Computed values

Calculations on the (010) surface of Mg2CdO3 (Cc) (10.1 Å film) with DFT-PBEsol yield a surface formation energy of 1.16 J/m^2.
With DFT-HSE06, we obtain for the (10-10) surface of Ba2MgF6 (P-3m1) (14.9 Å film) an ionization potential (IP) of 7.25 eV.
With DFT-PBEsol, we obtain for a neutral aluminum vacancy (5-fold site) in BaAuAl<sub>6</sub> (P4/mmm) (supercell size: 32 atoms, reference: pure elements) a defect formation energy of 1.43 eV.
Calculations on a sheet of In<sub>3</sub>SeF<sub>7</sub> (P3m1) (2-layer) with HSE06+D3 yield a nearest-neighbor distance averaged over all atoms of 2.166 Å, a vertical height h between the lowest and highest atoms of 8.682 Å and a mean layer spacing of 5.823 Å.
Calculations on ruthenium on the copper site in copper(I) tetracyanoborate (CuBC<sub>4</sub>N<sub>4</sub>) (P-43m) (substitution level 1/4) with DFT-HSE06 yield a unit cell dimension a of 5.472 Å, a ⟨d<sub>NN</sub>⟩ (dopant site, 4-fold coordination) of 2.091 Å and a ΔV<sub>atom</sub>/V<sub>atom</sub> of 1.918 %.
Calculations on Ir<sub>2</sub>Cu<sub>3</sub>Al<sub>3</sub> (P3m1) with vdW-DF2 yield a D(E) averaged from about 0.4 eV below to about 0.4 eV above E<sub>F</sub> of 0.360 states/eV per atom.
With DFT-PBEsol, we obtain for Bi2Si2O7 (C2/m) a formation energy from the elements of -2.18 eV per atom.
With MACE-MPA-0 (machine-learned potential), we obtain for MoReSe4 (Cm) (remark: doubtful: it includes the strain energy of another functional's geometry) a formation energy from the elements of -0.43 eV per atom.
With DFT-PBEsol, we obtain for the (11-20) surface of NiCu<sub>3</sub>Al<sub>3</sub> (R3m) (film thickness 6.7 Å) a work function φ of 4.51 eV.
With DFT-r2SCAN, we obtain for the (110) surface of TiCoNiZn (F-43m) (film thickness 8.1 Å) a surface formation energy of 2.08 J/m^2.
Calculations on a sheet of VTeSe4 (C2/m) (4 layers) with HSEsol yield a maximum spin magnetic moment on a single atom of 1.747 Bohr magnetons.
With DFT-HSE06, we obtain for the (100) surface of Ca<sub>3</sub>Ag<sub>2</sub> (P4/mbm) (film thickness 12.0 Å) (remark: doubtful: it includes the strain energy of another functional's geometry) a surface formation energy of 0.64 J/m^2.
Calculations on the (11-20) surface of BaAu<sub>3</sub>Si (R3m) (film thickness 13.5 Å) with DFT-HSE06 yield a calculated bandgap energy of 0.00 eV.
Calculations on AgCuAl (P2<sub>1</sub>/m) with EAM (force field) yield an atomic volume of 15.5 Å³ per atom.
Calculations on the (110) surface of Ti<sub>2</sub>CoPd (P4/mmm) (film thickness 9.9 Å) with r²SCAN+rVV10 (remark: doubtful) yield a net magnetization of 0.07 μ_B/atom.
With DFT (LDA), we obtain for the (110) surface plane of Ti2Ni2AlBi (I-42d) (film thickness 4.1 Å) a calculated bandgap energy of 0.00 eV.